Compound & System & Theory & Remark & Adsorption energy (negative if bound) [eV] \\
\hline
C₂H₆ adsorbate on the (101) surface of α-cristobalite SiO₂ bearing 2.4 Me3SiO– and 2.4 OH groups per nm² & associative (non-dissociative) adsorption at 0.61 nm⁻² & rev-vdW-DF2//r2SCAN+rVV10 & not checked against measurements; one of several forms of this termination & -0.28 \\